DFT results

## orthorhombic GdSeO<sub>3</sub>Cl [Pnma, no. 62]
r2SCAN and HSE06 results
high-frequency dielectric constant ε<sub>∞</sub>: 3.09
phonon contribution to the static permittivity: 5.56
index of refraction (n): 1.76
refractive index anisotropy (Δn): 0.099
sub-bandgap reflectance: 0.075
electronic dipole polarizability: 11.3 Å³ per formula unit

## monoclinic CaCo<sub>3</sub>P<sub>4</sub>O<sub>14</sub> [P2<sub>1</sub>/c, no. 14]
r2SCAN+U and HSE06 results
high-frequency dielectric constant ε<sub>∞</sub>: 2.91
phonon contribution to the static permittivity: 5.35
index of refraction (n): 1.71
refractive index anisotropy (Δn): 0.025
sub-bandgap reflectance: 0.068
electronic dipole polarizability: 23.0 Å³ per formula unit

## monoclinic BaTe<sub>3</sub>O<sub>8</sub> [C2/c, no. 15]
HSE06 results
high-frequency dielectric constant ε<sub>∞</sub>: 3.76
index of refraction (n): 1.94
refractive index anisotropy (Δn): 0.224
sub-bandgap reflectance: 0.102
electronic dipole polarizability: 21.8 Å³ per formula unit

## monoclinic Al<sub>2</sub>Ag<sub>2</sub>Se<sub>3</sub>S [C2, no. 5]
r2SCAN results
high-frequency dielectric constant ε<sub>∞</sub>: 5.89
phonon contribution to the static permittivity: 2.44
index of refraction (n): 2.43
refractive index anisotropy (Δn): 0.080
sub-bandgap reflectance: 0.174
electronic dipole polarizability: 28.0 Å³ per formula unit

## BaGaAsO [P63mc]
r2SCAN results
high-frequency dielectric constant ε<sub>∞</sub>: 7.68
phonon contribution to the static permittivity: 5.92
index of refraction (n): 2.77
refractive index anisotropy (Δn): 0.771
sub-bandgap reflectance: 0.221
electronic dipole polarizability: 15.2 Å³ per formula unit

## PbCdOCl2 [P21/c]
HSE06 results
high-frequency dielectric constant ε<sub>∞</sub>: 3.88
index of refraction (n): 1.97
refractive index anisotropy (Δn): 0.026
sub-bandgap reflectance: 0.107
electronic dipole polarizability: 13.4 Å³ per formula unit

## PbZrO3 [Amm2]
r2SCAN results
remark: has imaginary modes
high-frequency dielectric constant ε<sub>∞</sub>: 5.49
index of refraction (n): 2.34
refractive index anisotropy (Δn): 0.084
sub-bandgap reflectance: 0.161
electronic dipole polarizability: 10.5 Å³ per formula unit
highest longitudinal-optic (LO) polar mode frequency: 679 cm^-1
expt.: PbZrO3 (Pbam): electronic permittivity = 4.8, refractive index = 2.2 (at 589 nm, greatest principal value)

## orthorhombic CH<sub>5</sub>FO<sub>4</sub>PSc [P2<sub>1</sub>2<sub>1</sub>2<sub>1</sub>, no. 19]
HSE06 results
high-frequency dielectric constant ε<sub>∞</sub>: 2.52
index of refraction (n): 1.59
refractive index anisotropy (Δn): 0.011
sub-bandgap reflectance: 0.052
electronic dipole polarizability: 10.3 Å³ per formula unit

## orthorhombic ZnCa<sub>2</sub>As<sub>2</sub> [Cmc2<sub>1</sub>, no. 36]
r2SCAN results
high-frequency dielectric constant ε<sub>∞</sub>: 9.19
phonon contribution to the static permittivity: 7.31
index of refraction (n): 3.03
refractive index anisotropy (Δn): 0.037
sub-bandgap reflectance: 0.254
electronic dipole polarizability: 20.7 Å³ per formula unit

## orthorhombic NbO(PO4) [Pnma]
HSE06 results
high-frequency dielectric constant ε<sub>∞</sub>: 3.52
index of refraction (n): 1.88
refractive index anisotropy (Δn): 0.096
sub-bandgap reflectance: 0.093
electronic dipole polarizability: 11.2 Å³ per formula unit

## RbSbO2 [C2/c]
HSE06 results
high-frequency dielectric constant ε<sub>∞</sub>: 3.28
index of refraction (n): 1.81
refractive index anisotropy (Δn): 0.250
sub-bandgap reflectance: 0.083
electronic dipole polarizability: 8.69 Å³ per formula unit

## rhombohedral SrBaTeS [R3m, no. 160]
HSE06 results
high-frequency dielectric constant ε<sub>∞</sub>: 4.88
index of refraction (n): 2.21
refractive index anisotropy (Δn): 0.011
sub-bandgap reflectance: 0.142
electronic dipole polarizability: 18.7 Å³ per formula unit

## orthorhombic HfPbS<sub>3</sub> [Pnma, no. 62]
r2SCAN results
high-frequency dielectric constant ε<sub>∞</sub>: 7.60
phonon contribution to the static permittivity: 16.4
index of refraction (n): 2.76
refractive index anisotropy (Δn): 0.272
sub-bandgap reflectance: 0.219
electronic dipole polarizability: 19.9 Å³ per formula unit

## Ta2Ru3Sn2 [R3m]
HSE06 results
high-frequency dielectric constant ε<sub>∞</sub>: 21.4
index of refraction (n): 4.63
refractive index anisotropy (Δn): 0.136
sub-bandgap reflectance: 0.416
electronic dipole polarizability: 25.4 Å³ per formula unit

## CrO(PO4) [Pnma]
HSE06 results
high-frequency dielectric constant ε<sub>∞</sub>: 3.54
index of refraction (n): 1.88
refractive index anisotropy (Δn): 0.172
sub-bandgap reflectance: 0.093
electronic dipole polarizability: 9.18 Å³ per formula unit

## Ca3MoO6 [P21/c]
r2SCAN results
high-frequency dielectric constant ε<sub>∞</sub>: 4.40
phonon contribution to the static permittivity: 24.7
index of refraction (n): 2.10
refractive index anisotropy (Δn): 0.049
sub-bandgap reflectance: 0.125
electronic dipole polarizability: 16.2 Å³ per formula unit